tetragonal PbTiO3(100) covered by CaTe(100); r²SCAN+rVV10 with HSE06 band edges; VBM of CaTe relative to PbTiO3 2.16 eV; CBM of CaTe relative to PbTiO3 1.33 eV
RbLaO2(10-14) covered by Mg2Ge(110); r²SCAN+rVV10 with HSE06 band edges; VBM of Mg2Ge relative to RbLaO2 3.07 eV; CBM of Mg2Ge relative to RbLaO2 -1.25 eV
Ba2TiO4(001) covered by CaCd2P2(0001), fit 2; r²SCAN+rVV10 with HSE06 band edges; VBM of CaCd2P2 relative to Ba2TiO4 2.48 eV; CBM of CaCd2P2 relative to Ba2TiO4 -1.67 eV
CuInS2(101) covered by SrP(10-10); r²SCAN+rVV10 with HSE06 band edges; VBM of SrP relative to CuInS2 0.341 eV; CBM of SrP relative to CuInS2 0.289 eV